Task: estimate the r2SCAN+rVV10 result for Ca2ScPt7As3 (I-4m2).
Answer: total magnetic moment per atom 0.0 μB/atom